| Crystal | Space group | Case | Theory | N(E) within ~0.2 eV of EF [states/eV per atom] | Fermi-surface average of vF [10⁵ m/s] |
|---|---|---|---|---|---|
| Sr2LuIn intermetallic | Fm-3m, no. 225 | in the Sr2LaIn lattice | WC | 0.572 | 3.570 |
| indium metal (In) | I4/mmm, no. 139 | - | r2SCAN+D3(BJ) | 0.410 | 16.22 |